First-principles data

Formula & System & Functional & Remark & Hf 4f7/2 binding energy (referenced to the vacuum level of the adsorbate-free surface, calibrated to one measured line) [eV] \\
\hline
fluorinated monoclinic HfO2(-111), with 18.3 F per nm² & surface Hf atom (bonded to 4 F and O, and to 2 O of the adsorbate; 0.3 Å above the adsorbate-free surface's top heavy atom) beside intact adsorbed Si(OEt)4, coverage 0.76 per nm² & PBEsol ΔSCF on r²SCAN+rVV10 geometries & its lab check passed, but had no case like this; the surface is metastable, as it has a lower form; its calibration, in a metal, may not carry over; a bond of the surface opens; less sure for a transition metal in a compound & 24.13 \\